First-principles data

compound; symmetry; system; theory; result
PtPd2Ge6; P4/mbm; spin-unpolarized; r²SCAN; calculated VBM–CBM gap 0.00 eV
boron subarsenide (B6As); -; -; r²SCAN+rVV10; net spin moment 0.00 μB/atom
Ra3GaN3; Pnma; -; r²SCAN; formation enthalpy -0.48 eV/atom
ZnPt2O3; I-4m2; -; r²SCAN; cell volume per atom 12.6 Å³ per atom